Computed values

DFT-r2SCAN run on GaAs (space group F-43m), Bi on As's site at the Ga core of the perfect 60° dislocation, Burgers vector 1/2⟨110⟩, line along ⟨110⟩, glide plane (111), core structure: glide set, with a 5/7 ring and a single period, one defect per 16.0 Å of line finished: distance between bismuth and its closest atom in the bulk, charge 0 = 2.64 Å, Lowdin charge of Bi, bulk defect in charge state 0 = 0.20 e, bulk defect relaxation volume (q = 0) = 15.7 Å3
DFT-PBEsol run on platinum (space group #225), Pt-site Bi impurity at the 60° dislocation (b = 1/2⟨110⟩), dislocation with b = 1/2⟨110⟩ lying along ⟨110⟩ in the (111) slip plane, defect–image distance 8.3 Å along the line finished: nearest-neighbor distance of Bi in the bulk = 2.79 Å, Lowdin charge of Bi, bulk = 0.09 e